Compound & System & Theory & Remark & Result \\
\hline
Nb_Hf near the a-HfO$_2$/a-SiO$_2$ interface & 0.2 Å into the amorphous HfO2 from interface 2, at a site bonded to 7 O & TASK & one site in one model; a metastable level in HSE06; includes a wider rearrangement of the stack; not converged with the cell's size; the same calculation in HSE06 missed its lab check & transition level above valence band of amorphous HfO2 (-2/-3) 3.07 eV \\
H_i point defect near the interface of a-HfO$_2$ on a-Al$_2$O$_3$ & 5.8 Å into the amorphous HfO2 from interface 1, bonded to 1 O at charge +1, bonded to 3 Hf at charge -1 & r2SCAN & one site in one model; a metastable level in HSE06; the H stays a proton, with its electrons on the stack's own atoms; the same calculation in HSE06 missed its lab check & transition level above valence band of amorphous HfO2 (+1/0) 4.03 eV \\